r2SCAN+rVV10 run on Mg6Be24Se25S5 (space group Pm), (001) surface finished: surface energy per unit area = 0.7 J/m2
r2SCAN run on intermetallic Li2NdAgBi (space group P4/nmm, No. 129) (remark: 4f moments left out) finished: net magnetization = 0.0 Bohr magnetons per atom
Boltzmann equation in r2SCAN, with Si's mass set to 58.7 run on BaSiO3 (space group P63/mmc), temperature: 300, mass of: Si, mass: 58.7 finished: off-diagonal share of the phonon thermal conductivity at 300 K from r2SCAN Boltzmann transport with one atomic species assigned a different mass = 1.38 %, four-phonon contribution to the total scattering rate of heat-carrying phonons at 300 K with one element's mass modified (BTE, r2SCAN) = 12.9 %, κ-weighted median phonon MFP at 300 K with mass substitution on one element (Boltzmann transport, r2SCAN meta-GGA) = 25.0 nm, lattice thermal conductivity along the a axis at 300 K from the Boltzmann transport equation in r2SCAN with the atomic mass of one element changed = 3.70 W m-1 K-1, b-direction κ_ph at 300 K from the Peierls–Boltzmann equation at the r²SCAN level, with one element assigned a different atomic mass = 3.70 W m-1 K-1, κ_ph ∥ c (300 K, phonon BTE, DFT-r2SCAN, modified mass for one element) = 36.30 W m-1 K-1
r2SCAN+rVV10 run on Re2C (space group P63/mmc), (10-11) surface finished: workfunction = 4.9 eV
anisotropic Eliashberg theory in r2SCAN run on NiSi4P3 (space group R3m, No. 160), spin-orbit: if heavy finished: anisotropic Migdal–Eliashberg critical temperature T_c (r²SCAN, SOC-corrected where applicable) = 0.0 K
phonons alone in PBEsol, with the spins held in order, at 300 K run on FeCo3Ni4 (space group I4/mmm) finished: intrinsic (phonon-limited) resistivity ρ at 300 K = 2.04 micro-ohm cm, electron mean free path due to electron-phonon scattering at 300 K = 66.8 nm
r2SCAN+rVV10 run on AlSi4As (space group P3m1, No. 156) finished: modulus of rigidity (G) = 58 GPa, Young's modulus E = 143 GPa
r2SCAN+rVV10 run on intermetallic CaMg2Bi6 (space group R-3m, No. 166), spin-paired calculation finished: cell volume per atom = 32 Å3/atom